DFT results

RPBE gives Si substituting for Mo at the Σ3 (111)[1-10] symmetric tilt grain boundary in bcc Mo (one Si atom per 0.17 nm² of boundary, pulled along its normal at 0 K with the lateral lattice held, 30-site bicrystal 4.5 Å across at its narrowest with boundaries 14 Å apart, strain counted from the clean bicrystal's length, tension positive) (remark: not fully relaxed) a normal stress (at 12.75% strain) of 16.2 GPa, a normal stress (at 13.5% strain) of 14.6 GPa and a normal stress (at 15% strain) of 16.6 GPa.